Calculated properties

r2SCAN with HSE06 band edges run on La2MgGeO6 in R-3, Ni on Mg's site, in the growth that favours it most (remark: further charges may be stable) finished: formation energy at the VBM for charge state +1 = -1.65 eV, formation energy at the VBM for charge state 0 = -0.04 eV
r2SCAN with HSE06 band edges run on Nb2MoO8 in P1, no. 1, substitutional Fe impurity at the Nb site (Fe(Nb)), 1a site at x = 0.37, y = 0.13, z = 0.26, growth conditions giving the lowest defect formation energy finished: formation energy at the VBM for charge state +1 = 2.08 eV, formation energy at the VBM for charge state 0 = 2.72 eV, formation energy at the VBM for charge state -1 = 4.05 eV, formation energy at the VBM for charge state -2 = 6.06 eV
r2SCAN with HSE06 band edges run on Sr2BiScO6 in P21/c, no. 14, substitutional Mn impurity at the Sc site (Mn(Sc)), under the most favorable growth conditions for the defect (remark: further charges may be stable) finished: formation energy at the VBM for charge state +1 = -0.94 eV, formation energy at the VBM for charge state 0 = 1.43 eV
r2SCAN+rVV10 with HSE06 band edges run on BaAgTeF in P4/nmm, no. 129, substitutional vanadium impurity at the Ag site, under the most favorable growth conditions for the defect finished: formation energy at the VBM for charge state +2 = -0.18 eV, formation energy at the VBM for charge state +1 = 0.14 eV
r2SCAN with HSE06 band edges run on SrZn2(AsO4)2 in P21/c, no. 14, As-site vacancy (V(As)), 4e position (0.45, 0.7, 0.06), grown under conditions most conducive to this defect finished: formation energy at the VBM for charge state +3 = 1.62 eV
r2SCAN with HSE06 band edges run on HfTiO4 (hafnium titanate) in I41/a, no. 88, Ti antisite on the Hf site (Ti(Hf)), under the most favorable growth conditions for the defect finished: formation energy at the VBM for charge state 0 = 0.67 eV, formation energy at the VBM for charge state -1 = 4.43 eV, formation energy at the VBM for charge state -2 = 8.78 eV
r2SCAN with HSE06 band edges run on Cd2ZnO3 in Imm2, no. 44, O-site vacancy (V(O)), 2b position, fractional coordinates 0, 0.5, 0.72, optimal growth conditions for forming the defect (remark: further charges may be stable) finished: formation energy at the VBM for charge state +1 = -0.85 eV, formation energy at the VBM for charge state 0 = 0.40 eV
r2SCAN with HSE06 band edges run on diamond cubic elemental silicon, substitutional Er dopant (Er(Si)), under the most favorable growth conditions for the defect finished: formation energy at the VBM for charge state +1 = 3.86 eV
r2SCAN with HSE06 band edges run on Ra2In2O5 in Ima2, no. 46, Ra interstitial (Ra(i)), under the most favorable growth conditions for the defect (remark: further charges may be stable) finished: formation energy at the VBM for charge state +2 = -0.54 eV
r2SCAN with HSE06 band edges run on Sr2PO3N in Pnma, no. 62, N antisite on the O site (N(O)), 8d (0.23, 0.53, 0.33), at the defect's most favourable chemical potentials finished: formation energy at the VBM for charge state 0 = 1.46 eV
r2SCAN with HSE06 band edges run on Sr2Zr3O8 in C2/m, no. 12, Zr-site vacancy (V(Zr)), Wyckoff site 4h, x = 0, y = 0.26, z = 0.5, growth conditions giving the lowest defect formation energy finished: formation energy at the VBM for charge state +4 = 1.52 eV
r2SCAN with HSE06 band edges run on Ba2Nb2O7 in Cmc21, no. 36, substitutional W impurity at the Nb site (W(Nb)), 4a site at x = 0, y = 0.34, z = 0.45, growth conditions giving the lowest defect formation energy (remark: further charges may be stable) finished: formation energy at the VBM for charge state +1 = -3.09 eV